{"formula": "gaseous AlH(OH)", "case": "name: hydrido(hydroxo)aluminium", "xc": "ωB97M-V//ωB97X-D3(BJ)", "remark": "not checked against measurements", "vertical ionization energy [eV]": 7.80, "adiabatic ionization energy [eV]": 6.95, "vertical electron affinity [eV]": 0.83, "adiabatic electron affinity [eV]": 1.12, "anion vertical detachment energy [eV]": 1.49}
{"formula": "gaseous AlMe3", "case": "name: trimethylaluminium (TMA)", "xc": "r2SCAN-D4//ωB97X-D3(BJ)", "remark": "this method's mean absolute error is over its lab check's limit", "vertical ionization energy [eV]": 9.36}
{"formula": "gaseous MoSF2", "case": "name: difluorosulfidomolybdenum", "xc": "B2GP-PLYP-D3(BJ)//ωB97X-D3(BJ)", "remark": "not checked against measurements; spin-contaminated", "vertical ionization energy [eV]": 9.44, "adiabatic ionization energy [eV]": 8.96, "vertical electron affinity [eV]": 1.88, "adiabatic electron affinity [eV]": 2.14, "anion vertical detachment energy [eV]": 2.51}
{"formula": "gaseous GeBrI3", "case": "name: bromotriiodogermane", "xc": "CCSD(T)//ωB97X-D3(BJ)", "vertical ionization energy [eV]": 9.52}